According to CCSD(T)//ωB97X-D3(BJ), the homogeneous gas-phase protolytic reaction between Zn(CH₃)₂ and CH₃OH producing Zn(CH₃O)(CH₃) and CH₄ has a reaction enthalpy at 298 K of -58.3 kJ/mol.